Calculated properties

Crystal & Space group & System & Functional & Remark & Shear modulus G at small strain [GPa] \\
\hline
Ru & P6$_{3}$/mmc & fully relaxed (11$\bar{2}$2)[11$\bar{2}$$\bar{3}$] shear deformation & r²SCAN & - & 220 \\
La$_{2}$O$_{3}$ & P$\bar{3}$m1 & A-type structure, in shear on (0001) along [-12-10], other stresses relaxed & r²SCAN & the indices depend on the axes' setting, which may be turned 180° about c from the usual one & 40 \\
Si$_{3}$N$_{4}$ & P6$_{3}$/m & β-Si$_{3}$N$_{4}$ prototype, sheared along [0001] on (11$\bar{2}$0), all other stresses zero & r²SCAN & - & 110 \\
Ta & Im-3m & in shear on (110) along [1-11], other stresses relaxed & r²SCAN & - & 56 \\
W & Im$\bar{3}$m & fully relaxed (110)[1$\bar{1}$1] shear deformation & r²SCAN & - & 174 \\
ZrB$_{2}$ & P6/mmm & AlB$_{2}$-type, (11$\bar{2}$0)[0001] shear, other stress components relaxed & r²SCAN & - & 257 \\
Al & Fm$\bar{3}$m & fully relaxed (001)[110] shear deformation & r²SCAN & - & 48 \\
ZrO$_{2}$ & P4$_{2}$/nmc & tetragonal structure, in shear on (011) along [100], other stresses relaxed & r²SCAN & - & 64 \\
Ge & Fd$\bar{3}$m & fully relaxed (111)[11$\bar{2}$] shear deformation & r²SCAN & - & 46 \\
AlAs & F$\bar{4}$3m & fully relaxed (111)[11$\bar{2}$] shear deformation & r²SCAN & - & 36 \\
Cu & Fm$\bar{3}$m & fully relaxed (001)[100] shear deformation & r²SCAN & - & 92 \\
SiO$_{2}$ & P3$_{1}$21 & trigonal α-quartz lattice, (0001)[$\bar{1}$2$\bar{1}$0] shear loading, other strains unconstrained & r²SCAN & the indices depend on the axes' setting, which may be turned 180° about c from the usual one & 50 \\